Calculated properties

Q: What does PBE give for the (110) surface of B2 KCl (space group Pm-3m) (10.8 Å film)?
A: The average nearest-neighbour interatomic distance is 3.278 angstrom, the film thickness measured between the outermost atomic centers is 8.149 angstrom and the closest atom–atom distance is 3.256 angstrom.